Calculated properties

Na4Sc3MoO8 (space group R-3m); r2SCAN+U; Sc 3d electron count per atom (filled states): 1.2; centroid of the occupied Sc 3d PDOS (E_VBM = 0): -3.74 eV; Mo 4d electron count per atom (filled states): 4.1; centroid of the occupied Mo 4d PDOS (E_VBM = 0): -2.74 eV; O 2p electron count per atom (filled states): 5.1; centroid of the occupied O 2p PDOS (E_VBM = 0): -3.28 eV
La3RuRh (space group P2_1/c); r2SCAN meta-GGA; La 5d electron count per atom (filled states): 2.1; mean energy of the filled lanthanum 5d states measured from the Fermi level: -1.86 eV; La 4f electron count per atom (filled states): 0.2; mean energy of the filled lanthanum 4f states measured from the Fermi level: -1.61 eV; Ru 4d electron count per atom (filled states): 7.4; mean energy of the filled ruthenium 4d states measured from the Fermi level: -1.84 eV
TaNbPt (space group Fmm2); r2SCAN meta-GGA; Ta 5d electron count per atom (filled states): 4.0; mean energy of the filled tantalum 5d states measured from the Fermi level: -2.19 eV; Nb 4d electron count per atom (filled states): 4.2; mean energy of the filled niobium 4d states measured from the Fermi level: -2.06 eV; Pt 5d electron count per atom (filled states): 8.8; mean energy of the filled platinum 5d states measured from the Fermi level: -4.00 eV
Ag4AuTe5 (space group I4/m); r2SCAN+rVV10; Ag 4d electron count per atom (filled states): 9.8; mean energy of the filled silver 4d states measured from the Fermi level: -4.55 eV; Au 5d electron count per atom (filled states): 9.6; mean energy of the filled gold 5d states measured from the Fermi level: -4.86 eV; Te 5s electron count per atom (filled states): 1.9; mean energy of the filled tellurium 5s states measured from the Fermi level: -11.48 eV